DFT results

TeOBr2⁻ + O dissociation channel of electron attachment to an isolated TeO2Br2 molecule | CCSD(T)//ωB97X-D3(BJ) (remark: not checked against measurements) | thermochemical threshold at 0 K: -0.57 eV
the gas-phase dissociative ionization e⁻ + GeCl3(NSi2H6) → GeCl2(NSi2H6)⁺ + Cl + 2 e⁻ | r2SCAN-D4//ωB97X-D3(BJ) (remark: not checked against measurements) | thermochemical threshold at 0 K: 11.43 eV
gas-phase ion-pair formation e⁻ + InMe2(OH) → InMe(OH)⁺ + CH3⁻ + e⁻ | ωB97M-V//ωB97X-D3(BJ) (remark: not checked against measurements) | thermochemical threshold at 0 K: 9.27 eV
the gas-phase dissociative electron attachment e⁻ + PMe2(NEt2) → PMe(NEt2)⁻ + CH3 | PBE0-D3(BJ)//ωB97X-D3(BJ) (remark: not checked against measurements) | thermochemical threshold at 0 K: 2.41 eV
the gas-phase dissociative electron attachment e⁻ + Co(SiH3)(CO)3 → Co(CO)3 + SiH3⁻ | PBE0-D3(BJ)//ωB97X-D3(BJ) (remark: not checked against measurements; the double hybrid and the other functionals disagree) | thermochemical threshold at 0 K: 0.64 eV
the gas-phase dissociative electron attachment e⁻ + TaO(NH2)3 → Ta(NH2)3 + O⁻ | PBE0-D3(BJ)//ωB97X-D3(BJ) (remark: not checked against measurements) | thermochemical threshold at 0 K: 6.97 eV
gas-phase dissociative ionization e⁻ + BMe(NMe2) → BMe + NMe2⁺ + 2 e⁻ | ωB97M-V//ωB97X-D3(BJ) (remark: not checked against measurements; a ground state's spin is unsure; the ion is taken intact, though it has a lower isomer) | thermochemical threshold at 0 K: 12.83 eV
the gas-phase dissociative ionization e⁻ + (COF)2 → FCO⁺ + FCO + 2 e⁻, parent molecule: oxalyl fluoride | B2GP-PLYP-D3(BJ)//ωB97X-D3(BJ) (remark: this method's mean absolute error is over its lab check's limit) | thermochemical threshold at 0 K: 12.88 eV
the gas-phase ion-pair formation e⁻ + MoMe(CO) → Mo(CO)⁺ + CH3⁻ + e⁻ | PBE0-D3(BJ)//ωB97X-D3(BJ) (remark: not checked against measurements) | thermochemical threshold at 0 K: 9.08 eV
gas-phase dissociative electron attachment e⁻ + AlF3(NCMe) → AlF2(NCMe)⁻ (as loosely held pieces) + F, NCMe: acetonitrile | PBE0-D3(BJ)//ωB97X-D3(BJ) (remark: not checked against measurements) | thermochemical threshold at 0 K: 5.26 eV
dissociative ionization of gaseous Mo(PF3) to Mo + PF3⁺ + 2 e⁻ by electron impact | PBE0-D3(BJ)//ωB97X-D3(BJ) (remark: not checked against measurements; a ground state's spin is unsure) | thermochemical threshold at 0 K: 11.36 eV
gas-phase ion-pair formation e⁻ + BF3(SMe2) → BF2(SMe2)⁺ + F⁻ + e⁻ | B2GP-PLYP-D3(BJ)//ωB97X-D3(BJ) (remark: not checked against measurements) | thermochemical threshold at 0 K: 8.99 eV
the gas-phase dissociative ionization e⁻ + InMe2(NMe3) → InMe2 + NMe3⁺ + 2 e⁻ | r2SCAN-D4//ωB97X-D3(BJ) (remark: not checked against measurements) | thermochemical threshold at 0 K: 8.15 eV
gas-phase dissociative ionization e⁻ + MoCl2(PMe3)2 → MoCl2(PMe3) + PMe3⁺ + 2 e⁻ | PBE0-D3(BJ)//ωB97X-D3(BJ) (remark: not checked against measurements; a ground state's spin is unsure) | thermochemical threshold at 0 K: 9.14 eV
gas-phase dissociative ionization e⁻ + ZrCl2(OiPr) → ZrCl(OiPr) + Cl⁺ + 2 e⁻ | PBE0-D3(BJ)//ωB97X-D3(BJ) (remark: not checked against measurements; a ground state's spin is unsure) | thermochemical threshold at 0 K: 18.31 eV
gas-phase dissociative ionization e⁻ + SiCl3(acac) → SiCl3 + acac⁺ (rearranged) + 2 e⁻, acac: acetylacetonato | PBE0-D3(BJ)//ωB97X-D3(BJ) (remark: not checked against measurements) | thermochemical threshold at 0 K: 12.35 eV